Simulation summary

* CaScB4 [P6/mmm], (11-20) surface, 9.5 Å film: HSE06 hybrid DFT calculated energy gap 0.00 eV
* MgAu4CuAl2 [R-3m], (10-10) surface, 6.4 Å film: r2SCAN meta-GGA (remark: doubtful: the cells may differ in a second way, such as a distortion that only some of them made, so their differences needn't come from the stated change) vacuum work function 4.45 eV
* MgMoIr2 [P4/mmm, no. 123]: r2SCAN meta-GGA density of states within about 0.4 eV of the Fermi energy 0.538 states/eV per atom
* Sc3InCr2O12 [Amm2]: HSE06 hybrid DFT lowest photon energy hν with α ≥ 10 μm⁻¹ 3.773 eV, reflectivity R(λ = 589 nm) 16.39 %, RI at 589 nm 2.361, Im(ñ) at 589 nm 0.000, RI at 193 nm 2.132, Im(ñ) at 193 nm 0.946
* YScAlN3 [P3m1, no. 156], neutral vacancy on the Y sublattice (VY) (site 2 of 2), 48-atom cell, chemical potentials of the pure elements: DFT-LDA (remark: doubtful: it includes the strain energy of another functional's geometry) E_f 8.57 eV
* Sb3AsN4O4 [P1, no. 1]: HSE06 hybrid DFT (remark: doubtful: it includes the strain energy of another functional's geometry) ΔE_mix vs. Cc SbNO and Cc AsNO -0.069 meV per atom
* Cs2AlH3F2 [Amm2]: MGGAC calculated energy gap 3.99 eV
* ordered Mg0.4Cd0.6S0.4Se0.6 [Cm, no. 8]: r2SCAN meta-GGA ΔEf -1.09 eV per atom
* MnAsS4, neutral As-on-S antisite defect (AsS) (next to 1 As and 2 Mn) in a sheet, 36-atom cell, chemical potentials of the pure elements: GGA-PBEsol E_f 1.34 eV
* Sr2ZnSi2O7 [P-421m], Sb substituting for Zn, 1 in 4: DFT-LDA (remark: doubtful: it includes the strain energy of another functional's geometry) substitutional energy 4.61 eV
* OsAl(110) surface [Pm-3m, no. 221], thickness t = 8.5 Å: optB88-vdW density of states within about 0.2 eV of the Fermi energy 0.915 states/eV per atom
* NbCoAl5 [P4/mmm, no. 123], Fe at the Co position (FeCo), 1 out of 4: MS-B86bl density of states within about 0.4 eV of the Fermi energy 0.481 states/eV per atom
* H2HgNCl [Pmma, no. 51], 2D sheet, 2L: rVV10 calculated lowest direct band-gap energy E_dir 1.218 eV
* NbIr [P4/mmm], Ti substituting for Nb, 1 in 16: r²SCAN+SOC substitutional energy -0.47 eV
* LaNi3Cu2 [P6/mmm, no. 191], Co at the Cu position (CoCu), 1 out of 12: SCAN+rVV10 density of states within about 0.4 eV of the Fermi energy 0.661 states/eV per atom, spin polarisation near the Fermi level -10.99 %, total spin magnetic moment of the cell 2.602 μ_B, highest spin moment of any atom 1.621 μ_B
* Hf2InC [R3m, no. 160], Nb at the Hf position (NbHf) (site 1 of 2), 1 out of 14: HISS density of states within about 0.4 eV of the Fermi energy 0.234 states/eV per atom
* BiNbO4 [Cmc21, no. 36]: r2SCAN meta-GGA reciprocal of the direction-averaged inverse hole effective mass 1.501 mₑ
* HfNi2Si3 [C2/m, no. 12]: r2SCAN meta-GGA cell length a 5.322 angstrom, unit cell dimension b 5.322 angstrom, c-axis lattice parameter 11.95 angstrom
* Hf2Zr4TiN7 [Cm, no. 8], neutral vacancy on the Zr sublattice (VZr) (site 4 of 4), 42-atom cell, chemical potentials of the pure elements: vdW-DF-cx (remark: doubtful: it includes the strain energy of another functional's geometry) E_f 3.43 eV
* Rh3NiGa2 [P4/mmm, no. 123]: PBEsol+DMFT largest persistent d-electron local moment in the paramagnet 0.654 μ_B, max. d-shell μ_inst 1.195 μ_B
* HgP2 [P63/mmc], Ag substituting for Hg, 25% Ag: GGA-PBEsol density of states within about 0.4 eV of the Fermi energy 0.194 states/eV per atom
* NbCo3C4 [Pm-3m, no. 221]: r2SCAN meta-GGA ΔEf 0.53 eV per atom
* SbI3Cl8 [P-1, no. 2], Se at the I position (SeI) (next to 2 I), 11.1% Se doping: rev-vdW-DF2 calculated E_LUMO − E_HOMO 0.091 eV
* Mg3Pt12Bi [P4/mmm, no. 123], Ni at the Pt position (NiPt) (site 3 of 5), 1 out of 24: r2SCAN meta-GGA (remark: doubtful) total spin magnetic moment of the cell 1.835 μ_B